{"compound": "O interstitial in a Mo(110)/monoclinic HfO2(010)/Mo(110) stack", "system": "sheet concentration of 9.4×10¹³ cm⁻² in monoclinic-phase HfO2, located 9.8 Å from the electrode's outer atomic plane at interface 1", "method": "HSE06 hybrid DFT", "remark": "one site in one model; the defect moves or rebonds away from this site; a lone defect's would differ; only one void was searched; not checked against measurements", "E_f at the electrode's E_F (O2 molecule reference) [eV]": -1.86}
{"compound": "O_N substitutional defect in the TiN(111)/m-HfO2(001)/TiN(111) heterostructure", "system": "in the electrode, 3.5 Å from interface 1, coordinated by 6 Ti, 6.3×10¹³ cm⁻²", "method": "HSE06 hybrid DFT", "remark": "one site in one model; far spins add noise; not checked against measurements", "formation energy with the electron reservoir at the electrode Fermi level and O2 and N2 molecules as the atomic reservoirs [eV]": -1.54}